Calculated properties

BP (space group P-6m2), +1% biaxial strain in the (0001) plane
functional: r²SCAN
remark: doubtful: the k-points may have missed a band edge, or a crossing of bands
hole mass (harmonic mean over directions): 0.392 m_e

AuCu2I3 (space group P3m1), +2.4% uniaxial deformation along [11-20], cell otherwise fixed
functional: GLLB-SC
hole mass (harmonic mean over directions): 0.437 m_e

ordered Sn0.5Si0.5C (space group P3m1)
functional: GGA-PBEsol
hole mass (harmonic mean over directions): 0.468 m_e
shear modulus (Hill average): 116.4 GPa
Young's modulus (Hill average): 284.2 GPa
elastic constant C11: 334.4 GPa
elastic constant C12: 95.85 GPa

defect chalcopyrite CdGa2Te4 (space group I-4), +2% biaxial strain in the (100) plane, other dimensions held
functional: PW91
hole mass (harmonic mean over directions): 0.214 m_e